Calculated properties

compound  space group  functional  450 nm reflectance [%]  550 nm reflectance [%]  633 nm reflectance [%]  650 nm reflectance [%]
PtAsS4  C2/m  r2SCAN+rVV10  42  37  30  30
Ti-Pt-Ag compound Ti8PtAg3  P4/mmm  r2SCAN  59  59  59  60
Sr2NiCuGa2  Ibam  r2SCAN  49  54  55  56
Ba-Sc-Al compound BaSc4Al5  P4/mmm  r2SCAN  56  58  60  60
calcium iridium phosphide CaIrP  P213  r2SCAN  51  54  46  46
Y-Pd compound Y3Pd4  R-3  r2SCAN  41  44  55  56
ordered ScSb0.8As0.2  I4/mmm  r2SCAN  44  44  44  44
Sr-Pd-Bi compound SrPdBi2  P4/nmm  r2SCAN+rVV10  26  58  67  67
BaIrZn2In  P4/mmm  r2SCAN  47  41  38  37
scandium magnesium indium nitride Sc2MgInN  P4/mmm  r2SCAN  46  47  43  43
Ru3PtAl4  Pmmm  r2SCAN  42  39  37  37
Mg-Rh-In compound Mg8RhIn5  I-4  r2SCAN  78  79  79  79
Ca-Ag-Ga compound Ca3Ag4Ga2  C2/m  r2SCAN  71  68  66  65
Pt6In5B2  P-62m  r2SCAN  53  51  48  48
Ta-Ag-Al compound TaAgAl2  P4/mmm  r2SCAN  50  50  53  54
Ru-Ga-Al compound Ru5GaAl6  Immm  r2SCAN  44  51  54  53
AuInGa2  P21/m  r2SCAN  79  78  76  76
Hf4CrZn3  P4/mmm  r2SCAN  51  53  53  53
Y-Co-Ga compound Y2Co2Ga  Immm  r2SCAN  50  52  54  54
Y2GeSe  I41/amd  r2SCAN+rVV10  35  34  37  38
europium copper phosphide EuCuP  P63/mmc  r2SCAN  43  40  37  37
palladium rhodium selenide Pd3RhSe8  R-3m  r2SCAN+rVV10  47  51  51  50
Nb-Cu-Zn-In compound NbCuZnIn  Pmmm  r2SCAN  43  41  40  40
Ca-Pd-In compound Ca5PdIn4  P4/mmm  r2SCAN  52  57  70  70